Simulation summary

At the TASK level, an O vacancy next to 2 substitutional N on 2 neighboring O sites, near the interface of amorphous ZrO2 on amorphous Al2O3 (distance from interface 1 into the amorphous Al2O3: 0.1 Å) (remark: one site in one model; involves a charge at which two N have bonded as N2 or its anion; a nearby site is lower; a lower state of another sort isn't counted; the defect moves or rebonds away from this site; includes a wider rearrangement of the stack; the same calculation in HSE06 missed its lab check) shows a Fermi level above the amorphous ZrO2 VBM at which charge states +2 and 0 have equal formation energy of 2.43 eV. At the HISS level, defect complex of an oxygen vacancy and an added hydrogen atom near the a-ZrO2/a-SiO2 heterointerface (distance from interface 1 into the amorphous ZrO2: 1.2 Å) (remark: one site in one model; the passivant doesn't stay bonded at the defect; includes a wider rearrangement of the stack; an unsure charge correction; its depth differs with its charge; the same calculation in HSE06 missed its lab check) shows a Fermi level above the amorphous ZrO2 VBM at which charge states +3 and +1 have equal formation energy of 4.29 eV.